Computed values

NaBC (P-6m2) by MN12-SX → calculated electronic band gap 0.90 eV
CsMgZn3Bi3 (Pmm2) by r²SCAN → lowest zone-centre optic mode frequency (negative when imaginary) -29.34 cm-1
Ti<sub>2</sub>Pt<sub>2</sub>GeSi (P-4m2) by HSE12s → calculated electronic band gap 1.57 eV
NbRh2 (Fd-3m) by optB86b-vdW → V/N 15.4 Å³/atom